{"formula": "bare AlN(10-10)", "case": "Xe atom (bonded to Al of the surface) of reacted XeF2 (split into Xe (on Al) and 2 × F (on Al)), coverage 1.08 per nm²", "xc": "HSE06 ΔSCF on r2SCAN+rVV10 geometries", "remark": "its lab check passed, but had no case like this; other products may be lower", "core-level Xe 3d5/2 binding energy (from the vacuum level of the adsorbate-free surface, calibrated to one measured line) [eV]": 675.59}
{"formula": "Si0.5Ge0.5(100) with all dimers as OH–Si–Ge–H, alternating in orientation along the row", "case": "Xe atom (no bond to the surface) of reacted XeF2 (split into Xe (with no bond to the surface), F (on Ge) and F (on Si)), at a coverage of 0.82/nm²", "xc": "HSE06 ΔSCF on r2SCAN+rVV10 geometries", "remark": "its lab check passed, but had no case like this; one random arrangement of the alloy; other products may be lower", "core-level Xe 3d5/2 binding energy (from the vacuum level of the adsorbate-free surface, calibrated to one measured line) [eV]": 675.34}